At the r2SCAN level, Sr2ScIr4Sn3 in P-4m2 shows a plasma energy of 3.13 eV, an rms band velocity at the Fermi level of 4.47 ×10⁵ m/s, a ρλ of 22.9 ×10⁻¹⁶ Ω m², a lowest plasma frequency ω_p of 2.42 eV, a maximum plasma energy ħω_p of 3.43 eV and a resistivity scaling figure of merit ρλ for the best axis of 19.0 ×10⁻¹⁶ Ω m².

At the r2SCAN+rVV10 level, TlLi2CsCl6 in No. 8 shows a m_e* of 0.70 m₀.

According to r2SCAN, Sc2Au in Pnma has an absorption cross section per unit volume of a small sphere in water from 400 to 700 nm of 17 μm²/μm³ and an absorption cross section per unit volume of a small sphere in water from 700 to 1350 nm of 5.3 μm²/μm³.

At the r2SCAN level, Y5Zr3N8 in R-3m shows a K_0 of 204 GPa.